At the rev-vdW-DF2 level, the band of the Mo-O stretch of O bonded to Mo (one mode per cell) at the reacting site after the step O-MoOCl3* + H2S → O-MoOCl2(SH)* + HCl (earlier: MoOCl4 binds at O-H and loses Cl as HCl) on Q³ α-cristobalite SiO$_{2}$(101) surface (4.9 SiOH nm⁻²) (cell area 1.6 nm²) (remark: such values missed their lab check in r2SCAN+rVV10; the product may have lower forms) shows a harmonic frequency ω of 1006 cm⁻¹. According to r2SCAN+rVV10, the band of the symmetric stretch of H bonded to Mo and Si (mixed with the antisymmetric stretch of H bonded to Mo and Si; 2 modes per cell) at the reacting site after the step SiH4 → SiH3* + H* on bare molybdenum (110) substrate (cell area 1.1 nm²) (remark: such values missed their lab check in r2SCAN+rVV10; the product may have lower forms) has an intensity-weighted harmonic frequency ΣI_iω_i/ΣI_i of 1509 cm⁻¹ and a harmonic band position after H → D exchange of 1073 cm⁻¹.